Computed values

Se2 Sn1 Sr1 (R3̄m)
functional: BEEF-vdW
Debye temperature derived from elastic moduli: 236.6 K

B1 Ga3 In2 P6 (Pmm2)
functional: GFN1-xTB (tight binding)
Debye temperature derived from elastic moduli: 353.9 K

ordered Ga₀.₇₅Al₀.₂₅Sb₀.₂₅P₀.₇₅ (Pm)
functional: MACE-MPA-0 (machine-learned potential)
Debye temperature derived from elastic moduli: 345.7 K

ordered HfSi₀.₅Ge₀.₅O₄ (C222)
functional: GGA-PBEsol
Debye temperature derived from elastic moduli: 456.1 K

ordered LiBeP₀.₅As₀.₅ (P6̄m2)
functional: N12
Debye temperature derived from elastic moduli: 556.5 K

In1 P1 Si1 (R3m)
functional: GGA-PBEsol
Debye temperature derived from elastic moduli: 358.5 K
hole effective mass (harmonic mean over directions): 0.206 mₑ

Hf2 Mg2 O7 Sr1 (I4/mmm)
functional: GGA-PBEsol
Debye temperature derived from elastic moduli: 524.9 K

MgHgZn2S4 (R3m)
functional: GGA-PBEsol
Debye temperature derived from elastic moduli: 267.7 K

Mg1 O6 Ta2 (Amm2)
functional: HISS
Debye temperature derived from elastic moduli: 253.0 K

Cu5 Ge1 (Cmmm)
functional: GGA-PBEsol
Debye temperature derived from elastic moduli: 343.9 K

Ag1 Cs2 Li1 O4 Th1 (Cm)
functional: GGA-PBEsol
Debye temperature derived from elastic moduli: 228.3 K

B4 Hf1 Y1 (Pmmm)
functional: HSE
Debye temperature derived from elastic moduli: 762.4 K